Simulation summary

NaZrAsCl in #123; r²SCAN+rVV10; calculated E_g 0.00 eV
Na2PbF6 (sodium lead fluoride) in #136; HSE06; calculated E_g 5.68 eV
Ca2Ni4Al9Si5 in P-3m1, (0001) surface, no spin; r2SCAN; surface energy γ 1.08 J/m^2
Na2CoIrS4 in P-3m1, (01-14) surface, no spin; r²SCAN+rVV10; ionization potential 4.24 eV